Sc3Al5O12 [Ia-3d] by HSE06 -> theoretical least direct gap 5.87 eV
Hg3W8Se16 [P-3m1] by r2SCAN+rVV10 -> energy of formation -0.51 eV/atom
Tm15H4O15F11 [P3m1] by r2SCAN -> density 9.03 g/cm³, energy above competing phases 33 meV/atom
Zr2PdPtSn2 [P-4m2], temperature: 300 by r2SCAN -> lattice thermal conductivity along c at 300 K by the Boltzmann equation in r2SCAN 11.88 W/(m K), rise in the lattice thermal conductivity in r2SCAN at 300 K with one isotope of each element 5.1 %
MnFe2Co [F-43m] by r2SCAN -> net moment 2.63 μB/atom
KY2CuO4 [P-3m1] by r2SCAN -> net moment 0.00 μB/atom
CoTaO4 [P-421m], temperature: 300 by r2SCAN -> lattice thermal conductivity along c at 300 K by the Boltzmann equation in r2SCAN 17.05 W/(m K)
Fe2CoBe [F-43m] by r2SCAN -> volume 10.4 Å³/atom
ordered Hg0.25Cd0.25Zn0.5S [I-42m] by r2SCAN -> bulk modulus 68 GPa
ReRuB4 [P-6m2] by r2SCAN -> spin polarisation of the current, negative for the minority spin 0.00 %, lowest plasma frequency of any direction 3.59 eV, highest plasma frequency of any direction 5.05 eV, resistivity times mean free path 16.9 10⁻¹⁶ Ω m², resistivity times mean free path, along the best axis 13.5 10⁻¹⁶ Ω m², resistivity times mean free path, along the worst axis 19.2 10⁻¹⁶ Ω m²
GeSi7C8 [P63mc] by HSE06 -> volume 10.5 Å³/atom
Sr2LaTa3O11 [Pn-3], (111) surface by r2SCAN -> surface energy 1.10 J/m2
ScZr4Os5 [R-3m] by r2SCAN -> volume 17.3 Å³/atom
YFeO3 [P63cm] by r2SCAN+U -> bulk modulus 170 GPa
NaPbLaSn(P2S6)2 [P1] by at 0 K, r2SCAN+rVV10 -> largest clamped Pockels coefficient r 25.95 pm/V, largest clamped n³r 397.4 pm/V, largest clamped n³r over the permittivity along the field 12.69 pm/V
holmium digallide [P6/mmm], (10-11) surface by r2SCAN -> work function 4.16 eV
AlBS3 [P63] by r2SCAN -> reflectance at 58.4 nm by TDDFT 6 %, reflectance at 30.4 nm by TDDFT 0.17 %, depth of absorption at 58.4 nm by TDDFT 21.3 nm, depth of absorption at 30.4 nm by TDDFT 300.0 nm
Ti2Mo2N3 [I4/mmm], spin-orbit: if heavy by r2SCAN -> logarithmic mean energy of the phonons that couple in r2SCAN, with any correction for spin-orbit coupling 25.9 meV, London penetration depth without defects 45 nm, coherence length without defects in r2SCAN, with any correction for spin-orbit coupling 83 nm, spread of the superconducting gap over the Fermi surface in r2SCAN, with any correction for spin-orbit coupling 70 %, product of λ and the phonons' mean square energy in r2SCAN, with any correction for spin-orbit coupling 824 meV²
Ba2AsF [R-3m] by r2SCAN -> volume 30.0 Å³/atom
ordered Hg0.5Cd0.5Te [P3m1], (11-20) surface by r2SCAN -> surface energy 0.17 J/m2
YRuGeH [P4/nmm] by r2SCAN -> net moment 0.00 μB/atom
Cu2HgSiTe4 [Pmn21] by HSE06 -> theoretical least direct gap 0.97 eV
Ba2Sc2O5 [Pbam] by r2SCAN, of the electrons alone, at long wavelengths -> birefringence 0.023, refractive index 2.025
Li2MgGa [R-3m], (01-18) surface by r2SCAN -> surface energy 0.72 J/m2